Calculated properties

We ran ωB97M-V/SMD//B3LYP-D4 with no outer waters on the uncharged aqueous species [Cu(C₅H₈NO₂)(H₂O)] (distorted T-shaped, singlet, ligand bound by 1 amine N and 1 carboxyl O; ligand, in any protonation state: L-prolinate) and found that its Wiberg bond order from Cu to the ligand's amine N is 0.23, its Wiberg bond order from Cu to the ligand's carboxyl O is 0.08 and its Wiberg bond order from Cu to water is 0.18.
When aqueous [Cu(C3H5NO2S)(H2O)]⁻ (distorted T-shaped, singlet, ligand bound by 1 amine N and 1 thiol S; ligand, in any protonation state: L-cysteinate) is calculated with ωB97M-V/SMD//B3LYP-D4 with no outer waters, the Wiberg bond order from Cu to the ligand's amine N is 0.09, the Wiberg bond order from Cu to the ligand's thiol S is 0.39 and the Wiberg bond order from Cu to water is 0.14.
We ran ωB97M-V/SMD//B3LYP-D4 with no outer waters on aqueous [Cu(C4H5NO4)(H2O)]⁻ (T-shaped, singlet, ligand bound by 1 amine N and 1 carboxyl O; ligand, in any protonation state: L-aspartate) and found that its Wiberg bond order from Cu to the ligand's amine N is 0.25, its Wiberg bond order from Cu to the ligand's carboxyl O is 0.07 and its Wiberg bond order from Cu to water is 0.17.